At the r2SCAN level, Na2LiCdCl5 [Cmc21] shows a DOS effective mass m_d* of the conduction band of 0.45 m_e, an effective DOS N_c (T = 300 K) of 7.7e+18 cm^-3, an energy separation to the next conduction band of 0.63 eV, a valence-band hole effective mass of 2.0 m_e, a m*_DOS,h of 4.2 m_e and a 300 K effective density of valence-band states N_V of 2.2e+20 cm^-3.
At the r2SCAN level, CdSnP14 [Pnma] shows a DOS effective mass m_d* of the conduction band of 4.2 m_e, an effective DOS N_c (T = 300 K) of 2.2e+20 cm^-3, an energy separation to the next conduction band of 0.00 eV, a valence-band hole effective mass of 1.0 m_e, a m*_DOS,h of 2.3 m_e and a 300 K effective density of valence-band states N_V of 9e+19 cm^-3.
According to r2SCAN, Na3TiF8 [Cmcm] has a DOS effective mass m_d* of the conduction band of 31 m_e, an effective DOS N_c (T = 300 K) of 4.4e+21 cm^-3, a gap to the next-higher conduction band in the same spin channel of 2.69 eV, a valence-band hole effective mass of 22 m_e, a m*_DOS,h of 20 m_e and a 300 K effective density of valence-band states N_V of 2.3e+21 cm^-3.
At the r2SCAN level, AcSc(PO4)2 [P-3m1] shows a DOS effective mass m_d* of the conduction band of 1.2 m_e, an effective DOS N_c (T = 300 K) of 3.3e+19 cm^-3, an energy separation to the next conduction band of 0.50 eV, a valence-band hole effective mass of 2.1 m_e, a m*_DOS,h of 3.5 m_e and a 300 K effective density of valence-band states N_V of 1.6e+20 cm^-3.
At the r2SCAN level, Na6InF12 [R-3] shows a DOS effective mass m_d* of the conduction band of 2.1 m_e, an effective DOS N_c (T = 300 K) of 7.9e+19 cm^-3, a gap to the next-higher conduction band in the same spin channel of 0.33 eV, a valence-band hole effective mass of 8.3 m_e, a m*_DOS,h of 17 m_e and a 300 K effective density of valence-band states N_V of 1.8e+21 cm^-3.
According to r2SCAN, Ag2BeSiS4 [I-4] has a DOS effective mass m_d* of the conduction band of 0.27 m_e, an effective DOS N_c (T = 300 K) of 3.5e+18 cm^-3, an energy separation to the next conduction band of 0.14 eV, a valence-band hole effective mass of 1.3 m_e, a m*_DOS,h of 3.0 m_e and a 300 K effective density of valence-band states N_V of 1.3e+20 cm^-3.
At the r2SCAN level, LiAg2GaF6 [P21/c] shows a DOS effective mass m_d* of the conduction band of 0.49 m_e, an effective DOS N_c (T = 300 K) of 8.6e+18 cm^-3, an energy separation to the next conduction band of 2.83 eV, a valence-band hole effective mass of 8.4 m_e, a m*_DOS,h of 21 m_e and a 300 K effective density of valence-band states N_V of 2.5e+21 cm^-3.
At the r2SCAN level, K2Cu3(SeO3)4 [P-1] shows a DOS effective mass m_d* of the conduction band of 16 m_e, an effective DOS N_c (T = 300 K) of 1.6e+21 cm^-3, a gap to the next-higher conduction band in the same spin channel of 0.11 eV, a valence-band hole effective mass of 27 m_e, a m*_DOS,h of 12 m_e and a 300 K effective density of valence-band states N_V of 1e+21 cm^-3.
According to r²SCAN+U, TlU(AsO4)2 [P-3m1] has a DOS effective mass m_d* of the conduction band of 4.5 m_e, an effective DOS N_c (T = 300 K) of 2.4e+20 cm^-3, a gap to the next-higher conduction band in the same spin channel of 0.27 eV, a ΔE from CBM to opposite-spin CBM of 0.48 eV, a m*_DOS,h of 21 m_e and a 300 K effective density of valence-band states N_V of 2.4e+21 cm^-3.
According to r²SCAN+U, Ni2UO2(PO4)2 [C2/m] has a DOS effective mass m_d* of the conduction band of 35 m_e, an effective DOS N_c (T = 300 K) of 5.2e+21 cm^-3, a gap to the next-higher conduction band in the same spin channel of 0.03 eV, a valence-band hole effective mass of 3.2 m_e, a m*_DOS,h of 3.3 m_e and a 300 K effective density of valence-band states N_V of 1.5e+20 cm^-3.
At the r²SCAN+rVV10 level, Ca3SbBr3 [Pm-3m] shows a DOS effective mass m_d* of the conduction band of 1.3 m_e, an effective DOS N_c (T = 300 K) of 3.6e+19 cm^-3, an energy separation to the next conduction band of 0.00 eV, a valence-band hole effective mass of 0.50 m_e, a m*_DOS,h of 0.97 m_e and a 300 K effective density of valence-band states N_V of 2.4e+19 cm^-3.
At the r²SCAN+rVV10 level, Cs3K2AuBi2 [R-3m] shows a DOS effective mass m_d* of the conduction band of 0.19 m_e, an effective DOS N_c (T = 300 K) of 2.1e+18 cm^-3, an energy separation to the next conduction band of 0.85 eV, a valence-band hole effective mass of 1.3 m_e, a m*_DOS,h of 3.2 m_e and a 300 K effective density of valence-band states N_V of 1.4e+20 cm^-3.